Calculated properties

zinc blende AlN co-doped with 4.17% B and 4.17% Gd on the cation sites, stress-free, one quasi-random Al44B2Gd2N48 cell; r²SCAN+rVV10; effective coordination number (ECN) of Al: 4.0; average first-shell bond length of Al: 1.893 angstrom; effective coordination number (ECN) of Gd: 4.0; average first-shell bond length of Gd: 2.197 angstrom; effective coordination number (ECN) of B: 3.9; average first-shell bond length of B: 1.675 angstrom
uncovered (110) face of molybdenum, surface Mo atom (bonded to 10 Mo, and to 2 O of the adsorbate; 0.1 Å above the adsorbate-free surface's top heavy atom) beside reacted SO2 (split into 2 × O (on Mo) and S (on Mo)), coverage 0.89 per nm²; r²SCAN+rVV10 (remark: other products may be lower); Mo-Mo bond length (min): 2.69 angstrom; maximum Mo–Mo bond length: 3.20 angstrom; smallest r(Mo–O) to the adsorbed species: 2.04 angstrom; longest Mo–O(ads) bond length: 2.06 angstrom
diamond(111):H at one monolayer, one H bonded to each outermost C atom, etch step (*C)3CH + HF(g) → (*C)2CHF + *CH (HF breaking the C-C back bond), 0.88 nm² cell; HSE06-D3(BJ)//r²SCAN+rVV10 with a ωB97M-V cluster correction (remark: not checked against measurements); pre-reaction adsorption energy (negative = favorable): -0.10 eV; ΔE (separated reactants → product): 5.06 eV
Si2CN4 (silicon carbodiimide nitride) (space group Aea2), Bi replacing Si, with the pure elements as reservoirs; rev-vdW-DF2 with HSE06 band edges (remark: not converged with the cell's size; not checked against measurements); formation energy with the Fermi level at midgap: 4.54 eV; favored charge state for the Fermi level at the gap center: -1 e
TiC (titanium carbide) (space group Fm-3m), Ta replacing Ti; r²SCAN; net Bader charge of tantalum: 2.08 e; magnetic moment on the Ta atom: 0 μB; d_min(Ta-C): 2.18 angstrom
decomposition of surface-bound CH3CH2I to surface-bound CH2CH2I and H on Ru(0001) with 4.9 coadsorbed I atoms per nm², 1.02 nm² cell; harmonic transition-state theory on RPBE//rev-vdW-DF2 (remark: the reactant is unbound in this method, so this means little); log10 of the forward rate constant in s⁻¹ at 200 °C: -3.4; log10 of the forward rate constant in s⁻¹ at 300 °C: -0.7; log10 of the forward rate constant in s⁻¹ at 400 °C: 1.3
amorphous In-Ga-Zn-O (In:Ga:Zn = 1:4:1), Ga atom (bonded to 4 O at 1.79 to 1.89 Å), defect-free, quenched sample 6; HSE06 on r²SCAN geometries (remark: such values missed their lab check; a learned potential made the glass); ⁷¹Ga QCC (C_Q): -21.3 MHz
amorphous In-Zn mixed oxide with a molar In-to-Zn ratio of 5:1, O atom (bonded to 3 In; 3.00 Å from the defect) at an O vacancy (charge +2; the missing O was bonded to 4 In; nearest metals In at 2.4 Å, In at 2.4 Å, In at 2.6 Å, In at 2.7 Å and In at 3.6 Å); HSE06 on r²SCAN geometries (remark: such values missed their lab check; a learned potential made the glass); ¹⁷O NMR quadrupolar coupling parameter C_Q: 4.40 MHz
otherwise H-terminated Si(001)-2×1, band of the antisymmetric deformation of GeH3 bonded to Sn (mixed with the antisymmetric deformation of GeH3 bonded to Si; 2 modes per cell) at the reacting site after the step Ge2H6(g) → GeH3* + GeH3* (at the two atoms of one dimer (bare Si and bare Sn)), 2.4 nm² cell; r²SCAN+rVV10 (remark: the product may have lower forms); portion of the band attributable to the stated motion: 70 %
α-cristobalite SiO2(101) slab terminated by 4.9 single Si–OH groups per nm² of surface, etch step (*O)SiCl3 + HF(g) → *OH + SiCl3F(g) (HF breaking the last Si-O back bond; once the site has reacted with 2 HCl), 1.63 nm² cell; transition-state theory on HSE06-D3(BJ)//r²SCAN+rVV10 (remark: r2SCAN+rVV10 missed its lab check on barriers); log10 reaction rate (s⁻¹ per free site, from gas, 1 Torr, 25 °C): -16.0; log10 reaction rate (s⁻¹ per free site, from gas, 1 Torr, 250 °C): -8.2; log10 reaction rate (s⁻¹ per free site, from gas, 1 Torr, 600 °C): -4.0; base-10 logarithm of the first-order rate constant in s⁻¹ for reaction of the adsorbed reactant at 25 °C: -14.7; base-10 logarithm of the first-order rate constant in s⁻¹ for reaction of the adsorbed reactant at 250 °C: -2.9; base-10 logarithm of the first-order rate constant in s⁻¹ for reaction of the adsorbed reactant at 600 °C: 3.4
platinum film growth reaction PtF6(g) + 3 HCHO(g) → Pt(s) + 3 CO(g) + 6 HF(g); CCSD(T) with measured sublimation enthalpies; enthalpy of reaction at 298 K: -11.59 eV
uncovered (10-10) surface of beta-phase Si3N4, etch step COF2(g) → COF (on 1 N) + F (on 1 Si) (COF2 breaking its C-F bond), 1.32 nm² cell; r²SCAN+rVV10 (remark: not checked against measurements; a higher saddle may lie on the way; a lower path may exist); reaction barrier measured from the adsorbed initial state: 0.75 eV; transition-state energy relative to the separated reactants: -0.26 eV; E_a,rev: 1.78 eV
amorphous SiO2 on amorphous InGaZnO4 (model 2), O atom (bonded to 2 Si at 1.61 to 1.65 Å with an angle of 142°; 2.7 Å from the defect's centre; 1.0 Å into the amorphous SiO2 from the interface) at an O vacancy with added N (charge 0; spin moment 1 μB; 1.8 Å into the amorphous SiO2 from the interface) in a stack; r²SCAN ΔSCF on HSE06 geometries (remark: atoms' shifts narrowly missed their lab check; one small model of the interface; the mean of any spin-split line); O 1s binding energy shift with respect to the same atom without the defect: -0.01 eV
ordered inverse spinel zinc orthostannate (space group P4122), interstitial F atom, with the pure elements as reservoirs; HSE (remark: a lower state may be missing; not checked against measurements); defect formation energy at the valence band maximum (q = -1): 2.26 eV
ZnO (zinc oxide), interstitial Br atom, in the lowest form on its migration path; HSE (remark: a rival form or path lies close; not checked against measurements); relaxation volume in charge state -1 with the Fermi level at the valence band maximum: 25.1 Å^3; V_rel (q = -1, E_F = CBM): 22.5 Å^3
dangling O bond (O bonded to only one Si) near the amorphous SiO2/single-layer MoS2 interface, 1.1 Å into the amorphous SiO2 from interface 2, total charge 0, reaction: O-H + H′2 → O-H′ + HH′; HSE06+D3(BJ) (remark: one path at one site in one model; this method missed its lab check); activation energy of the forward reaction: 3.03 eV; E_a,rev: 3.01 eV; ΔE = E_final − E_initial: 0.01 eV
GaAs (gallium arsenide), vacancy-S pair (V(Ga)–S(As)), charge 0, spin 1, about Cs symmetry, nucleus: As with 4 Ga at 2.45 to 2.47 Å, 4.07 Å from the atom with the most spin, mean of 2 alike; PBEsol on HSE06 geometries (remark: the ground state is unsure; the isotropic part lacks core polarization; in a test radical the isotropic part was over 25% off the all-electron value); A_iso(⁷⁵As): 6.32 MHz; ⁷⁵As anisotropic hyperfine constant b (A∥ = a + 2b): 7.34 MHz
bare Cu(111), one impact of a neutral 25 eV Ne atom, incident along the normal, on a line that passes 0.71 Å from Cu at the top and 1.90 Å from Cu at the top, slab at 0 K, depths below the host's highest atom, negative above it; r²SCAN molecular dynamics (remark: the pseudopotentials make the closest collision's repulsion too low; one trajectory, not a mean); total kinetic energy of the slab atoms after 0.8 fs: 0.00 eV; total kinetic energy of the slab atoms after 5 fs: 0.00 eV; total kinetic energy of the slab atoms after 9.3 fs: 0.00 eV; total kinetic energy of the slab atoms after 13.6 fs: 0.02 eV; total kinetic energy of the slab atoms after 18.7 fs: 2.14 eV; total kinetic energy of the slab atoms after 19.9 fs: 3.69 eV
bare Al(111), ordered monolayer of the carboxylic acid C19H38O2 (R-COOH → RCOO* + ½ H2, R = octadecyl), 4.15 molecules per nm², 2 per cell; r²SCAN+rVV10 on rev-vdW-DF2 geometries (remark: not checked against measurements); work function of the bare surface: 4.15 eV
gas-phase dissociative ionization e⁻ + SiCl3(OtBu) → SiCl2(OtBu)⁺ + Cl + 2 e⁻; CCSD(T)//ωB97X-D3(BJ) (remark: not checked against measurements); thermochemical threshold at 0 K: 11.73 eV
fluorinated monoclinic HfO2(-111), with 18.3 F per nm², after adding 6.1 HF per nm², one impact of a neutral 50 eV Ar atom, incident along the normal, aimed at a point 0.1 Å from the highest Hf atom, on a line that passes 1.11 Å from F 1.6 Å above the top and 1.72 Å from F 1.2 Å above the top, slab at 0 K; RPBE on r²SCAN geometries (remark: not checked against measurements; a longer run might end differently; one trajectory, not a mean); lasting change in total energy on going from the undisturbed target and free incident particle to the relaxed target plus any departed particles at rest: 1.83 eV
gaseous MoCl4(NEtMe), name: tetrachloro(ethylmethylamido)molybdenum; G0W0@ωB97X-D3(BJ)//ωB97X-D3(BJ) (remark: not checked against measurements); negative of the energy of occupied level 25 relative to vacuum, counted from the highest, degenerate levels grouped: 25.3 eV; negative of the energy of occupied level 26 relative to vacuum, counted from the highest, degenerate levels grouped: 29.2 eV
vacancy-compensated ZrO2:Al (space group Pca21, 12.5 at.% Al on a cation basis, 3.12% of O sites empty, dopants filling neighboring cation planes ⊥ c in turn), stress-free, Zr28Al4O62 cell, uniform polarization reversal with oxygen crossing the cation planes, through Pbcm; r²SCAN+rVV10 (remark: the polar phase is strongly distorted); transition-state cell volume normalised by the number of cation sites: 32.67 Å^3; calculated band gap (at the transition state): 4.08 eV
Mg-substituted bare GaN(10-10) (single Mg, nearest same-type top-layer site not bonded to the reaction site), reaction Ga(CH3)3(g) → Ga(CH3)2* + CH3* (dissociative adsorption; Ga(CH3)2 goes to the N atom and CH3 to the Ga atom) at two bonded surface atoms (bare Ga and bare N), 1.32 nm² cell; r²SCAN+rVV10; Bader charge on the reacting N atom in the transition state: -1.66 e; Bader charge on the reacting C atom in the transition state: -0.47 e
acac loss from adsorbed Rh(C2H4)(acac), giving Rh(C2H4)* + acac*, on Rh(100), acac: acetylacetonate; RPBE//rev-vdW-DF2; forward activation barrier from the adsorbed reactant: 0.50 eV
gas-phase abstraction reaction of Br atoms with SiH2I2 to give SiHI2 and HBr; transition-state theory with Eckart tunneling on PW6B95-D3(BJ)//ωB97X-D3(BJ) (remark: overstated, as the saddle lies below the reactants); common logarithm of the high-pressure limiting rate coefficient in cm³ molecule⁻¹ s⁻¹ at 100 °C: -9.6; common logarithm of the high-pressure limiting rate coefficient in cm³ molecule⁻¹ s⁻¹ at 200 °C: -9.6; common logarithm of the high-pressure limiting rate coefficient in cm³ molecule⁻¹ s⁻¹ at 300 °C: -9.7; common logarithm of the high-pressure limiting rate coefficient in cm³ molecule⁻¹ s⁻¹ at 400 °C: -9.8
MoSi2 (molybdenum disilicide) (space group I4/mmm), brittle cleavage along a (001) sheet of Ru solutes occupying Mo lattice sites, C11b structure, 2.44 Ru per nm² or 1 per 4 primitive cells of the plane, neutral cell, cut between atomic planes 1.33 Å apart, with Si outermost on both sides; r²SCAN; unrelaxed separation energy at an opening displacement of 0.25 Å: 0.395 J/m2; unrelaxed separation energy at an opening displacement of 0.45 Å: 1.021 J/m2; unrelaxed separation energy at an opening displacement of 0.56 Å: 1.402 J/m2; unrelaxed separation energy at an opening displacement of 0.65 Å: 1.714 J/m2; unrelaxed separation energy at an opening displacement of 0.9 Å: 2.527 J/m2; unrelaxed separation energy at an opening displacement of 1.4 Å: 3.695 J/m2
cubic yttrium oxide, Ge-F pair (Ge(Y)–F(O)), charge -1, spin 1/2, on the Y site with 6 O at a mean 2.28 Å, about C1 symmetry, nucleus: O with 1 Ge at 1.92 Å and 3 Y at 2.26 to 2.42 Å, 1.92 Å from the atom with the most spin; HSE; spin-up minus spin-down p occupation in the atom's PAW sphere: 0.026 electrons
SnO2 glass, one Ar atom; r²SCAN+rVV10 (remark: not checked against measurements; a learned potential made the glass; in some cells a lower path may be missing, or what the saddle joins is unconfirmed, or the top is approximate, as no saddle converged); median E_a for permeation (highest transition state on the easiest route through the glass vs. the free gas, n = 5 cells): 4.96 eV; E_top − E_gas for permeation, ZPE included (highest point of the easiest path through the glass above the free-gas level, 5-cell median): 4.99 eV; activation energy for diffusion, from the most stable site to the top of the easiest path through the glass (median of 5 cells): 3.22 eV; E_diff incl. ZPE (top of easiest path through the glass vs. lowest site, median of 5 cells): 3.21 eV
MgO (magnesium oxide), N-Li pair (N(O)–Li(Mg)), charge -1, spin 1/2, about C4v symmetry, nucleus: O with 6 Mg at 2.07 to 2.13 Å, 3.01 Å from the atom with the most spin, mean of 4 alike; DD-PBE0 on HSE06 geometries; ¹⁷O isotropic hyperfine coupling constant: 1.80 MHz; A_dip(¹⁷O) (A∥ = A_iso + 2A_dip): -0.13 MHz; ¹⁷O quadrupolar coupling constant C_Q: 0.34 MHz; Voronoi spin population of the atom: -0.002 electrons
the reaction H2* → 2 H* on Ir(211) precovered with 2.2 (MeCp) per nm², 1.82 nm² cell; harmonic transition-state theory on rev-vdW-DF2 (remark: this method missed its lab check on clean surfaces' barriers; it may split as it lands; the barrier may be too high, as the path starts above the reactants' lowest state; the saddle is mainly another motion than the bond's breaking); log10 of the forward rate constant in s⁻¹ at 200 °C: 6.4; log10 of the forward rate constant in s⁻¹ at 300 °C: 7.3; log10 of the forward rate constant in s⁻¹ at 400 °C: 8.0
OH adsorbed on GaN(10-10), with one OH on each top Ga and one H on each top N, coverage 1.01 per nm², reacted: OH2 (with H from the surface, unbound); rev-vdW-DF2//r²SCAN+rVV10 (remark: not checked against measurements; other products may be lower); adsorption energy with surface reaction, referenced to the gas-phase molecule (exothermic negative): -1.18 eV